DFT results

r2SCAN gives Al-terminated θ-CuAl₂(001)/Ta-terminated TaN(0001) (WC type) coincidence interface with Mn on the Cu site (solute on an Cu site 3.0 Å from the interface, one per 1.08 nm², 3:15 cell match, 15° rotation, TaN strain 0.1% and -3.7%) (remark: not checked against measurements; an idealized interface, with no sites tried inside the TaN) a segregation energy relative to a substitutional site in bulk CuAl₂ (negative = favorable segregation) of 0.17 eV.